DFT results

crystal, space group, case, method, remark, result
4H-SiC, P63mc, "Cl on C's site next to a vacancy of Si, 4H polytype, charge +2, spin 3/2, on the hexagonal site of Si and the quasi-cubic site of C, about Cs symmetry", HSE, a state with opposed spins is lower; the ground state is unsure, spin population summed over all C atoms 2.78 electrons; spin population summed over all Cl atoms 0.06 electrons; spin population summed over all Si atoms 0.16 electrons
monoclinic HfO2, P21/c, "interstitial C, charge +1, spin 1/2, about C1 symmetry", PBEsol on HSE06 geometries, -, spin population summed over all C atoms 0.54 electrons; spin population summed over all Hf atoms 0.14 electrons; spin population summed over all O atoms 0.32 electrons